DFT results

Within PET-OMAD-S (machine-learned potential), GaAlP2 in R3m (+3.6% biaxial strain in the (0001) plane) is found to have an atomic volume of 21 Å^3/atom.
Within SevenNet-l3i5 (machine-learned potential), CaCs2Cl4 in I4/mmm is found to have an atomic volume of 37 Å^3/atom.